Calculated properties

With DFT (PBEsol), we obtain for tetragonal MoAgPt (I4mm, #107) an energy of formation of 0.01 eV per atom.